1. monoclinic Si [#11]: r²SCAN maximum polar LO phonon wavenumber 514 cm^-1; vs experimental value: Si (Fd-3m): zone-centre LO phonon = 520 cm⁻¹ (Raman scattering)
2. monoclinic MgMoO$_{4}$ [#15]: r²SCAN and r²SCAN+rVV10 maximum polar LO phonon wavenumber 970 cm^-1